First-principles data

Task: estimate the r²SCAN+rVV10 result for the band of the Si-H stretch of SiH bonded to four Si (one mode per cell) at the reacting site before the step H* + H* → H2(g) (at an adatom and the nearest rest atom (Si-H and Ge-H)) on otherwise clean Si(111)-2×2 with adatoms (1.5 nm² cell).
Answer: average length of the bonds undergoing the stretching vibration 1.497 Å and longitudinal Cartesian force constant between the bonded atoms 15.9 eV/Å²

Q: What does r²SCAN+rVV10 give for the band of the antisymmetric Hf-Cl stretch of Cl bonded to Hf (one mode per cell) at the reacting site after the step Zn-O-H* + HfCl4 → Zn-O-HfCl3* + HCl (earlier: ZnMe2 binds at O-H and loses Me as CH4, then H2O replaces the grafted group's Me with OH, releasing CH4) on SiO2(101) (α-cristobalite, 4.9 single silanols/nm²) (1.6 nm² cell) (remark: the product may have lower forms)?
A: The average length of the bonds undergoing the stretching vibration is 2.328 Å and the longitudinal Cartesian force constant between the bonded atoms is 15.3 eV/Å².